r²SCAN gives an ultrathin sheet of ordered Zr₀.₅Ti₀.₅Se₂ (space group P2/m) (layer count 3) an electronic DOS g(EF) of 0.082 states/eV per atom.
GGA-PBEsol predicts that the (001) surface of fcc Fe (space group Fm3̄m) (film 14.0 angstroms in thickness) (remark: not the ground state) has an electronic DOS g(EF) of 1.281 states/eV per atom, a spin polarisation in the vicinity of the Fermi level of -8.93 % and a maximum local spin moment of 2.737 μ_B.